Computed values

| Compound | Symmetry | Theory | Pressure derivative of the band gap [meV/GPa] | Theoretical slope of Eg versus the natural logarithm of volume [eV] | Theoretical logarithmic volume derivative of the minimum direct bandgap [eV] | Bulk modulus −V(∂P/∂V) [GPa] |
|---|---|---|---|---|---|---|
| CuY3GeSe7 | P63, #173 | r²SCAN | 23.8 | -1.25 | -1.32 | 52.4 |